Calculated properties

According to PBEsol, Ti2CN in Pmmn (+1.6% uniaxial strain along [100]) has an a-axis length of 3.052 Å, a unit cell dimension b of 4.234 Å, a c-axis lattice parameter of 5.999 Å, a D_calc of 5.217 g cm⁻³, a mean nearest-neighbor separation of 2.117 Å and a d_min(N–first shell) of 2.117 Å. According to PBE, FeNi2 in Cmmm (+0.75% biaxial strain in the (100) plane) has an a-axis length of 3.503 Å, a unit cell dimension b of 10.75 Å, a c-axis lattice parameter of 3.584 Å, a D_calc of 8.526 g cm⁻³, a mean nearest-neighbor separation of 2.497 Å and a d_min(Fe–first shell) of 2.494 Å. Measurements on unstrained FeNi2 (awaruite, Pm-3m) find a density of 8.1 g/cm³ (natural mineral, specific gravity, minor Co, S and SiO2). At the PBE+U level, AgCrSnO4 in Imma shows an a-axis length of 6.234 Å, a unit cell dimension b of 6.563 Å and a c-axis lattice parameter of 9.021 Å. According to PBEsol, macedonite (PbTiO3) (-1.5% biaxial strain in the (110) plane) has an a-axis length of 3.863 Å, a D_calc of 8.168 g cm⁻³, a mean nearest-neighbor separation of 2.001 Å, a d_min(Pb–first shell) of 2.518 Å, a longest Pb bond length in the first coordination shell of 2.794 Å and a strain component in the direction normal to (110) of 0.865 %. In the lab, unstrained PbTiO3 (P4mm) shows a density of 7.9 g/cm³ (single crystal). In the lab, unstrained PbTiO3 (tetragonal, P4mm) shows a = 3.897, c = 4.144 Å.